Computed values

a-InGaZnO (In:Ga:Zn = 1:1:4), Zn atom (bonded to 4 O; 2.63 Å from the defect) at interstitial H (charge -1; as H on metal; nearest metals Zn at 1.7 Å, Zn at 1.8 Å, Zn at 2.4 Å, Zn at 2.6 Å and Zn at 2.6 Å) by r2SCAN meta-GGA (remark: such values missed their lab check; a learned potential made the glass; usually not the lowest form at this charge) => ⁶⁷Zn quadrupole coupling C_Q (eQV_zz/h) -15.0 MHz, EFG asymmetry parameter η 0.44
reaction Cd(OH)(g) → Cd(g) + OH(g) by B2GP-PLYP-D3(BJ)//ωB97X-D3(BJ) (remark: not checked against measurements) => bond strength (BDE, 0 K) 1.32 eV
cyclo[CCHCH2CHCHCHCHCH] adsorbed on the Al-terminated (001) surface of θ-CuAl2 by RPBE//rev-vdW-DF2 (remark: the same calculation in rev-vdW-DF2 missed its lab check) => formation energy ΔEf with respect to gaseous CH4 and H2 10.79 eV
amorphous In-Zn oxide (In:Zn = 1:2), O atom (bonded to 1 In and 2 Zn; to 2 In and 2 Zn without the defect; 2.76 Å from the defect) at an O vacancy (charge +2; the missing O was bonded to 3 In and 2 Zn; nearest metals Zn at 2.2 Å, In at 2.4 Å, In at 2.4 Å, Zn at 2.4 Å and In at 2.6 Å) by r2SCAN meta-GGA (remark: such values missed their lab check; a learned potential made the glass) => ¹⁷O quadrupole coupling C_Q (eQV_zz/h) -2.65 MHz, EFG asymmetry parameter η 0.82
amorphous In-Zn mixed oxide with a molar In-to-Zn ratio of 1:1, Zn atom (bonded to 4 O; 3.95 Å from the defect) at interstitial H (charge -1; as a hydroxyl; nearest metals Zn at 2.5 Å, Zn at 2.6 Å, Zn at 2.7 Å, In at 2.8 Å and Zn at 3.0 Å) by r2SCAN meta-GGA (remark: such values missed their lab check; a learned potential made the glass; it may ionize in a larger cell; metals trap two of the electrons, and in HSE06 such forms are almost never as stable as charge +1; includes a lasting rearrangement of the glass) => ⁶⁷Zn quadrupole coupling C_Q (eQV_zz/h) -25.9 MHz, EFG asymmetry parameter η 0.22
tetragonal (P42/nmc) ZrO2 with Y on 12.5% of the cation sites, Ge on 6.25% of the cation sites and compensating vacancies on 3.12% of the O sites, stress-free, one quasi-random Zr26Y4Ge2O62 cell by HSE06 hybrid DFT (remark: the same calculation in r2SCAN+rVV10 missed its lab check; the tetragonal cell is distorted, and is tetragonal only on average) => orientationally averaged static dielectric constant, clamped cell 32.6, minimum principal static dielectric constant (clamped, constant strain) 27.6, intermediate principal clamped static permittivity ε^S 34.5, largest principal static relative permittivity ε^S 35.7
SiH2Cl adsorbed on Si-terminated C54-TiSi2(111) precovered with 17.6 Ti per nm², 1.36 nm² cell by optB88-vdW//rev-vdW-DF2 (remark: the same calculation in rev-vdW-DF2 missed its lab check on clean surfaces; the program warned about an electronic state; an adsorbed state may be short-lived) => formation energy w.r.t. SiH4(g) + HCl(g) + H2(g) -3.45 eV, adsorption energy difference from the bare surface (positive if weaker) -2.10 eV
orthorhombic rhodium silicide (RhSi) in Pnma, no. 62, (201) slab, outer planes as cut: RhSi/RhSi/Rh/Si at depths of 0.0/1.0/1.3/1.6 Å, axes: 5.6 × 3.1 × 6.4 Å by RPBE//rev-vdW-DF2 (remark: not checked against measurements) => surface energy per unit area 1.99 J/m²
alpha-aluminium oxide, beryllium on the aluminum site, charge state +3, off-center Be, free-carrier scattering neglected, defect concentration 1×10²⁰ cm⁻³, directionally averaged by HSE06 (partly with r2SCAN force constants) + T-matrix and Boltzmann transport (remark: the same calculation in r2SCAN missed its lab check on dopants that give free carriers; the defect's scattering is probably a little low) => 200 K lattice thermal conductivity 45.5 W/m-K, 400 K lattice thermal conductivity 20.7 W/m-K, 600 K lattice thermal conductivity 14.2 W/m-K
reaction RhCp(CO)2* → Rh(CO)2* + (Cp)* on Rh(111) precovered with 1.9 (Cp) per nm², lateral cell area: 1.57 nm² by harmonic transition-state theory on rev-vdW-DF2 (remark: this method missed its lab check on clean surfaces' barriers; DFT didn't follow the whole path; may be too fast, as any rise to the separated fragments isn't counted) => log10(kf/s⁻¹) at 200 °C 3.1, log10(kf/s⁻¹) at 300 °C 4.6, log10(kf/s⁻¹) at 400 °C 5.7, log10 of the unblocked reaction probability per gas-surface encounter at 300 °C (no blocking by the layer) 0.0
aqueous-phase reaction between HF and Al(OH)2(SbH2)(H2O) forming AlF(OH)2(H2O) and SbH3, 1 M undissociated species in pure water, implicit solvent only by DLPNO-CCSD(T)/CBS//B3LYP-D4 plus ωB97M-V/SMD solvation (remark: checked against only a few measurements; the continuum hydrates HF too weakly) => reaction Gibbs energy ΔrG at 25 °C -141.2 kJ/mol
gas-phase ion-pair formation e⁻ + InCpCl2 → InCpCl⁺ (rearranged) + Cl⁻ + e⁻ by r2SCAN-D4//ωB97X-D3(BJ) (remark: not checked against measurements) => thermochemical threshold Eth(0 K) 7.14 eV
hydroxylated monoclinic ZrO2(-111), with 4.5 bridging OH per nm², reaction Zr(NMe2)4 → Zr(NMe2)3* + NMe2* (with further changes of bonds; Zr(NMe2)4 = tetrakis(dimethylamido)zirconium), 1.33 nm² cell by r2SCAN+rVV10 (remark: other bonds change too) => bond distance of the new Zr-O bond in the final state 1.94 angstrom, bond distance of the new N-Zr bond in the final state 2.47 angstrom
amorphous SiO2 surface model (OH coverage = 4.1 nm⁻²), band of the torsion of OH bonded to Si (one mode per cell) at the reacting site after the step O-H* + O-Hf(C5H5)(NMe2)2* → (O)2Hf(C5H5)(NMe2)* + HNMe2 (earlier: HfCp(NMe2)3 binds at O-H and loses NMe2 as HNMe2), A_cell = 1.5 nm² by rev-vdW-DF2 (remark: such values missed their lab check in r2SCAN+rVV10; one small patch, and a learned potential made the glass; the product may have lower forms) => harmonic wavenumber 795 cm^-1
the aqueous cleavage of the Si-Br bond of SiH2(SiH3)-Br (a cluster model of silicon after a halogen's etch) by water (helped by HF), 3 further explicit waters, etchant at 1 mol/L, associative path by r2SCAN-D4/SMD//B3LYP-D4 (remark: this method missed its lab check; the change with temperature is unreliable; rough, as its top isn't a saddle) => log10 of the Eyring rate constant per bond (s⁻¹) at 80 °C and 1 M etchant 6.5
pristine Ru(0001), reaction [C2H3O2]* + RuCpEt(CO)2 → [C2H3O2]Ru(C5H5)Et(CO)* + CO (RuCpEt(CO)2 = dicarbonyl(cyclopentadienyl)(ethyl)ruthenium) at a full inhibitor layer of acetic acid (bound by AcOH → C2H3O2* + ½ H2; 7.6 per nm²), slab cell with a surface area of 1.57 nm² by r2SCAN+rVV10 (remark: not checked against measurements; a higher saddle may lie on the way; an unconfirmed saddle) => apparent barrier (transition state vs. separated reactants) 2.66 eV, reaction barrier from the adsorbed state 3.15 eV
the gas-phase reaction W(iPr)F5 → WF5 + iPr by r2SCAN-D4//PBE0-D3(BJ) => bond dissociation enthalpy at 298 K 193.4 kJ/mol
hydrogen outdiffusion at the palladium (100) surface, 1.6 H/nm², subsurface (≤ 2.15 Å deep) → surface, most stable site of each, w/o tunneling by rev-vdW-DF2 + harmonic transition-state theory => log10 of the rate coefficient in 1/s at 200 °C 12.9, log10 of the rate coefficient in 1/s at 300 °C 12.9, log10 of the rate coefficient in 1/s at 400 °C 13.0
Si2N2O in Cmc21, B migration by the interstitial mechanism, path: the lowest for long-range travel within one plane, charge -1 by r2SCAN meta-GGA (remark: not checked against measurements) => activation energy for migration 3.40 eV, pressure derivative of the migration barrier, dE_m/dP -3.3 Å^3, rate of change of the diffusion barrier with equibiaxial tensile strain in the (001) plane 135 meV/%, change in migration barrier per unit tensile strain, uniaxial stress along [100] 37 meV/%
gold interstitial in amorphous Ru50Ta50, inserted into the largest voids, then relaxed, average over sites by PBEsol on r2SCAN geometries (remark: not checked against measurements; a learned potential made the glass) => dissolution energy relative to bulk Au 0.44 eV, formation energy of the saddle-point configuration of the lowest-barrier hop, with μ_Au = E(bulk Au) 1.92 eV
second intermediate in the aqueous oxidation of the Ga-P bond of Ga(OH)2(H2O)-PH2 (a cluster model of GaP) by H2O2, 3 further explicit waters, etchant at 1 mol/L, multistep oxidation; at this point: with the bond whole and a new group other than water on the metal after the oxidant has split by ωB97M-V/SMD//B3LYP-D4 => Ga–P(leaving group) Wiberg bond index 0.50, intrinsic atomic orbital partial charge on the central gallium atom 1.17 e, net atomic charge of the leaving P from IAO population analysis 0.76 e
C dangling bond back-bonded to three Si atoms near the interface of SiO2 on the polar faces of 4H-SiC (model 4), 4H-SiC(000-1) C-face/SiO2, interface no. 2, 1.0 Å on the semiconductor side by HSE06 hybrid DFT (remark: one site in one model) => M_tot (spin) for charge state -1 0.00 μ_B, C–Si bond length, the shortest bond of the C atom, in charge state -1 1.785 angstrom, intrinsic atomic orbital (IAO) partial charge of C in charge state -1 -1.20 e
bare anatase TiO2(101), ordered monolayer of the phosphonic acid C4H11O3P (R-PO(OH)2 → RPO3H* + H*, R = butyl, H* on a surface anion) by rev-vdW-DF2 (remark: this kind of calculation missed its lab check; at one density or more, protons moved, so the layer isn't quite the equation's product) => most favourable monolayer density in terms of energy per molecule (of 2.58, 3.45 and 5.17) 2.58 molecules/nm²
a-InGaZnO (In:Ga:Zn = 1:4:1), Ga atom (bonded to 4 O; 3.83 Å from the defect) at interstitial H (charge +1; as a hydroxyl; nearest metals Ga at 2.5 Å, Ga at 2.5 Å, Ga at 2.7 Å, Ga at 2.7 Å and Ga at 2.8 Å) by r2SCAN meta-GGA (remark: such values missed their lab check; a learned potential made the glass) => NQCC C_Q for Ga-71 8.5 MHz, EFG asymmetry parameter η 0.48